{"compound": "SrNi6Sn6", "space_group": "Immm", "method": "r²SCAN", "real part of the relative permittivity at 633 nm": 4.0, "imaginary part of the dielectric constant at a wavelength of 633 nm": 18}
{"compound": "MgRhPt3", "space_group": "Cmcm", "method": "r²SCAN", "real part of the relative permittivity at 633 nm": -12, "imaginary part of the dielectric constant at a wavelength of 633 nm": 30}
{"compound": "TaNbW4Mo2", "space_group": "P-4m2", "method": "r²SCAN", "real part of the relative permittivity at 633 nm": -3.8, "imaginary part of the dielectric constant at a wavelength of 633 nm": 21}
{"compound": "La3RhAg", "space_group": "Cmcm", "method": "r²SCAN", "real part of the relative permittivity at 633 nm": -5.0, "imaginary part of the dielectric constant at a wavelength of 633 nm": 17}
{"compound": "Ca2InGa3Al4", "space_group": "P-4m2", "method": "r²SCAN", "real part of the relative permittivity at 633 nm": 5.4, "imaginary part of the dielectric constant at a wavelength of 633 nm": 33}
{"compound": "BaPd5Ge3", "space_group": "Cmcm", "method": "r²SCAN", "real part of the relative permittivity at 633 nm": -3.0, "imaginary part of the dielectric constant at a wavelength of 633 nm": 16}
{"compound": "YSc2Ir9", "space_group": "R-3m", "method": "r²SCAN", "real part of the relative permittivity at 633 nm": -5.6, "imaginary part of the dielectric constant at a wavelength of 633 nm": 30}
{"compound": "ScTaB4", "space_group": "Immm", "method": "r²SCAN", "real part of the relative permittivity at 633 nm": -0.63, "imaginary part of the dielectric constant at a wavelength of 633 nm": 22}
{"compound": "Ba2LaPtO6", "space_group": "Fm-3m", "method": "r²SCAN", "real part of the relative permittivity at 633 nm": 3.6, "imaginary part of the dielectric constant at a wavelength of 633 nm": 0.75}
{"compound": "TiCuGaGe", "space_group": "P4/nmm", "method": "r²SCAN", "real part of the relative permittivity at 633 nm": 5.4, "imaginary part of the dielectric constant at a wavelength of 633 nm": 19}
{"compound": "Mg8Pd", "space_group": "I4/mmm", "method": "r²SCAN", "real part of the relative permittivity at 633 nm": -31, "imaginary part of the dielectric constant at a wavelength of 633 nm": 19}
{"compound": "PbSn3Se4", "space_group": "Cmmm", "method": "r2SCAN+rVV10", "real part of the relative permittivity at 633 nm": 24, "imaginary part of the dielectric constant at a wavelength of 633 nm": 38}
{"compound": "InGaSn5", "space_group": "P4/mmm", "method": "r²SCAN", "real part of the relative permittivity at 633 nm": -41, "imaginary part of the dielectric constant at a wavelength of 633 nm": 27}
{"compound": "Zr5N6", "space_group": "C2/m", "method": "r²SCAN", "real part of the relative permittivity at 633 nm": 1.4, "imaginary part of the dielectric constant at a wavelength of 633 nm": 2.0}
{"compound": "La2In3Si2", "space_group": "C2/m", "method": "r²SCAN", "real part of the relative permittivity at 633 nm": -5.6, "imaginary part of the dielectric constant at a wavelength of 633 nm": 22}
{"compound": "BaZn2Al2", "space_group": "I4/mmm", "method": "r²SCAN", "real part of the relative permittivity at 633 nm": -1.0, "imaginary part of the dielectric constant at a wavelength of 633 nm": 21}
{"compound": "LaAg5", "space_group": "P6/mmm", "method": "r²SCAN", "real part of the relative permittivity at 633 nm": -12, "imaginary part of the dielectric constant at a wavelength of 633 nm": 12}
{"compound": "Sr4Ag2Au5", "space_group": "P2/m", "method": "r²SCAN", "real part of the relative permittivity at 633 nm": -3.7, "imaginary part of the dielectric constant at a wavelength of 633 nm": 13}
{"compound": "Ba2YSe3", "space_group": "P-3m1", "method": "r2SCAN+rVV10", "real part of the relative permittivity at 633 nm": 2.2, "imaginary part of the dielectric constant at a wavelength of 633 nm": 0.55}
{"compound": "Ca3Ir2Si3", "space_group": "Cmcm", "method": "r²SCAN", "real part of the relative permittivity at 633 nm": 0.27, "imaginary part of the dielectric constant at a wavelength of 633 nm": 11}
{"compound": "Ba4CaB3N6", "space_group": "Im-3m", "method": "r²SCAN", "real part of the relative permittivity at 633 nm": 2.8, "imaginary part of the dielectric constant at a wavelength of 633 nm": 1.8}
{"compound": "Ba2PtSn6", "space_group": "P-3m1", "method": "r²SCAN", "real part of the relative permittivity at 633 nm": -1.9, "imaginary part of the dielectric constant at a wavelength of 633 nm": 20}
{"compound": "Zr6CoBi2", "space_group": "P-62m", "method": "r²SCAN", "real part of the relative permittivity at 633 nm": 3.0, "imaginary part of the dielectric constant at a wavelength of 633 nm": 21}
{"compound": "In5Sn2Bi4", "space_group": "P2/m", "method": "r2SCAN+rVV10", "real part of the relative permittivity at 633 nm": -21, "imaginary part of the dielectric constant at a wavelength of 633 nm": 28}